Compound; Case; Method; Areal ballistic conductance for transport normal to the (111) plane [×10¹⁵ S/m²]
alpha-Al2BaGe2; r2SCAN-optimized geometry with lattice parameters b < a < c; GGA-PBEsol; 0.0757